Calculated properties

H transfer from adsorbed N2H4 to adsorbed acac, giving Hacac* + NH2NH*, on Ru(10-11), Hacac: acetylacetone (enol), acac: acetylacetonate
functional: optB88-vdW//rev-vdW-DF2
remark: the same calculation in rev-vdW-DF2 missed its lab check; the barrier may be too low, as DFT didn't follow the whole path
activation barrier from the separately adsorbed reactants: 0.75 eV